Simulation summary

| Crystal | System | Method | Remark | Result |
|---|---|---|---|---|
| reaction SiH4* → SiH3* + H* on Ni/Si-terminated NiSi(111) precovered with 1.3 (Cp) per nm² | supercell area of 1.54 nm² | harmonic transition-state theory on r²SCAN+rVV10//rev-vdW-DF2 | the same calculation in rev-vdW-DF2 missed its lab check on clean surfaces' barriers; an adsorbed state may be short-lived; the barrier may be too low, as DFT didn't follow the whole path | decadic logarithm of the forward rate coefficient in s⁻¹ at 200 °C 11.9; decadic logarithm of the forward rate coefficient in s⁻¹ at 300 °C 11.6; decadic logarithm of the forward rate coefficient in s⁻¹ at 400 °C 11.5 |
| amorphous HfO2 with 6.7 OH per 100 Å² of surface | reaction O-H* + Hf(NMe2)4 → O-Hf(NMe2)3* + HNMe2 (Hf(NMe2)4 = tetrakis(dimethylamido)hafnium) at a full inhibitor layer of butanethiol (bound by BuSH + OH* → C4H9S* + H2O; 3.3 per nm²), less one molecule per cell,, at a gas pressure of 10 Pa, in a 1.19 nm² simulation cell | transition-state theory on optB88-vdW//r²SCAN+rVV10 | not checked against measurements; an unconfirmed saddle; one patch of a glass that a learned potential made; with estimated vibrations | log10 of the backward rate constant (s⁻¹) at 250 °C 8.3; log10 of the reaction probability at 250 °C 0.0 |
| Ga2O3 in the amorphous state | O atom (bonded to 3 Ga; to 4 Ga without the defect; 3.76 Å from the defect) at an O vacancy (charge 0; the missing O was bonded to 3 Ga; nearest metals Ga at 1.7 Å, Ga at 1.9 Å, Ga at 3.1 Å, Ga at 3.2 Å and Ga at 3.7 Å) | HSE06 on r²SCAN geometries | such values missed their lab check; a learned potential made the glass; includes a lasting rearrangement of the glass | ¹⁷O QCC (C_Q) 3.90 MHz |
| polar orthorhombic ZrO2 | K interstitial | r2SCAN | - | dNN(K–O) at q = +1 2.28 Å; dNN(K–O) at q = 0 2.29 Å |